DFT results

Crystal, Symmetry, Functional, Remark, Total-energy difference E − E_Ia-3 [meV per atom]
In2O3, P-4m2, r2SCAN+D4, -, 398.3
B-type Y2O3, -, GGA-PBE, doubtful: it includes the strain energy of another functional's geometry, 49.58
open-framework Si (Si24), -, r2SCAN+rVV10, -, -52.49